Within r2SCAN, the (100) surface of Rh3Ni (I4/mmm) (7.4 Å film) is found to have a calculated band gap of 0.0 eV.
Within HSE06, the (100) surface of BaAu2AgGa (I-4m2) (6.7 Å film) is found to have a calculated band gap of 0.0 eV.
Within HLE17, WSi2C3 (Imm2) is found to have a calculated band gap of 0.0 eV.
CsSe3 (P-1) was studied in MS-B86bl, where its calculated band gap equals 1.5 eV.
Within HSE06, a (101) thin film of Ag2In (roughly 8 Å in thickness, corresponding to a {610} face of the cubic parent) is found to have a calculated band gap of 0.0 eV.
Within HSE06, the (100) surface of IrPdZnSn (I-4m2) (12.4 Å film) is found to have a calculated band gap of 0.0 eV.
Within r2SCAN, Cr2Co5Ir (I4/mmm) is found to have a calculated band gap of 0.0 eV.
Within GAM, Ti4AlC2S (P-6m2) is found to have a calculated band gap of 0.0 eV.
A (100) slab of La3Si2C2 (I4/mmm) (t_film = 7.6 Å) was studied in HSE06, where its calculated band gap equals 0.0 eV.
Within HSE06, PbF3 (I4/mmm) is found to have a calculated band gap of 3.4 eV.
A (010) slab of Cs2PdS2 (Immm) (t_film = 18.4 Å) was studied in PBEsol, where its calculated band gap equals 0.6 eV.
Within vdW-DF3-opt2, a (001) slab of Ni4CuSe8 (F-43m) (t_film = 14.8 Å) is found to have a calculated band gap of 0.0 eV.